Relaxed structures from a DFT study of Cl at the coincidence interface of Ru(0001) with N-terminated wurtzite AlN(000-1)

They can include metastable forms and reference structures, such as a clean host or a free molecule. Learned potentials proposed many of the starting structures, and made any amorphous part.

A slab (Al36ClN36Ru84, net moment 6.7 μB), relaxed in r2SCAN with the first 30 atoms held:
157
Lattice="8.1129 4.684 0 -8.1129 4.684 0 0 0 36.14" pbc="T T F"
N 0.907 1.561 13.848
N -1.787 3.129 13.848
N 3.621 3.129 13.848
N -4.502 4.696 13.848
N 0.906 4.696 13.848
N 6.315 4.696 13.848
N -1.798 6.245 13.848
N 3.611 6.245 13.848
N 0.917 7.813 13.848
Al -2.706 1.585 14.47
Al 2.703 1.585 14.47
Al -5.38 3.128 14.47
Al 0.029 3.128 14.47
Al -2.706 4.672 14.47
Al 2.702 4.672 14.47
Al -0.001 6.269 14.47
Al -2.675 7.812 14.47
Al -0.002 9.356 14.47
Ru -3.597 3.128 16.94
Ru 1.811 3.128 16.94
Ru -0.893 7.812 16.94
Ru 0.455 0.797 16.967
Ru -0.9 3.12 16.967
Ru 4.509 3.12 16.967
Ru -4.939 5.469 16.967
Ru -2.249 5.481 16.967
Ru 0.47 5.468 16.967
Ru 3.16 5.481 16.967
Ru 5.879 5.468 16.967
Ru 1.804 7.804 16.967
Cl -4.539 4.69 3.841
Al -4.498 4.69 5.98
N 0.008 0.005 6.535
N -5.389 3.143 6.546
N -2.729 4.69 6.547
N 2.708 4.689 6.536
N -5.389 6.236 6.547
N -2.703 1.562 6.649
N 5.41 3.133 6.649
N 0 3.126 6.654
N 0 6.253 6.654
Al 0.899 1.502 6.974
Al -1.829 3.153 7.016
Al 3.571 3.167 6.973
Al 0.971 4.69 6.982
Al 6.385 4.69 6.979
Al -1.829 6.226 7.016
Al 3.571 6.212 6.972
Al 0.899 7.877 6.974
N 0.916 1.584 8.918
N -1.79 3.125 8.93
N 3.623 3.119 8.916
N 0.894 4.69 8.928
N 6.303 4.69 8.928
N -1.791 6.254 8.931
N 3.622 6.26 8.916
N 0.917 7.796 8.918
N -4.5 4.691 9.045
Al 2.715 1.57 9.449
Al -5.397 3.127 9.449
Al -8.1 4.689 9.421
Al 2.715 4.689 9.421
Al -2.703 1.566 9.471
Al 0.014 3.128 9.471
Al 5.411 3.13 9.471
Al -2.704 4.689 9.453
Al 0.013 6.253 9.471
N 0.009 0.004 11.362
N -2.696 1.57 11.385
N 2.708 1.576 11.385
N -5.401 3.122 11.385
N 0.01 3.128 11.385
N -2.687 4.688 11.385
N 2.713 4.688 11.362
N 0.007 6.254 11.385
N -2.693 7.812 11.385
Al 0.908 1.562 11.925
Al -1.79 3.129 11.933
Al 3.615 3.131 11.925
Al -4.501 4.693 11.909
Al 0.912 4.693 11.925
Al 6.322 4.693 11.925
Al -1.795 6.248 11.933
Al 3.61 6.246 11.925
Al 0.913 7.816 11.924
Ru -0.892 1.567 19.045
Ru 1.835 1.571 19.042
Ru -4.957 3.888 19.043
Ru -2.26 3.928 19.043
Ru 0.452 3.888 19.043
Ru 3.149 3.928 19.042
Ru 5.861 3.888 19.043
Ru -3.596 6.251 19.045
Ru -0.87 6.255 19.042
Ru 1.812 6.251 19.045
Ru 4.539 6.255 19.042
Ru 0.445 8.611 19.043
Ru 0.465 0.794 21.161
Ru -3.597 3.128 21.162
Ru -0.903 3.129 21.161
Ru 1.811 3.128 21.162
Ru 4.506 3.129 21.161
Ru -4.946 5.462 21.161
Ru -2.239 5.478 21.161
Ru 0.462 5.462 21.161
Ru 3.17 5.478 21.161
Ru 5.871 5.462 21.161
Ru -0.893 7.812 21.162
Ru 1.802 7.813 21.161
Ru -0.894 1.566 23.307
Ru 1.812 1.567 23.308
Ru -4.951 3.907 23.308
Ru -2.247 3.91 23.308
Ru 0.458 3.907 23.308
Ru 3.162 3.91 23.308
Ru 5.866 3.907 23.308
Ru -3.598 6.25 23.307
Ru -0.892 6.251 23.308
Ru 1.811 6.25 23.307
Ru 4.517 6.251 23.308
Ru 0.457 8.594 23.308
Ru 0.458 0.785 25.447
Ru -3.598 3.128 25.447
Ru -0.892 3.128 25.447
Ru 1.811 3.128 25.447
Ru 4.517 3.128 25.447
Ru -4.95 5.471 25.447
Ru -2.246 5.469 25.447
Ru 0.459 5.471 25.447
Ru 3.163 5.469 25.447
Ru 5.867 5.471 25.447
Ru -0.893 7.812 25.447
Ru 1.813 7.812 25.447
Ru -0.891 1.568 27.581
Ru 1.814 1.568 27.581
Ru -4.947 3.91 27.581
Ru -2.243 3.91 27.581
Ru 0.462 3.91 27.581
Ru 3.166 3.91 27.581
Ru 5.87 3.91 27.581
Ru -3.595 6.252 27.581
Ru -0.89 6.252 27.581
Ru 1.813 6.252 27.581
Ru 4.518 6.252 27.581
Ru 0.461 8.594 27.581
Ru 0.462 0.788 29.627
Ru -3.595 3.13 29.626
Ru -0.891 3.13 29.626
Ru 1.814 3.13 29.626
Ru 4.518 3.13 29.626
Ru -4.947 5.471 29.626
Ru -2.242 5.472 29.627
Ru 0.462 5.471 29.626
Ru 3.167 5.472 29.627
Ru 5.87 5.471 29.626
Ru -0.891 7.814 29.626
Ru 1.813 7.814 29.626
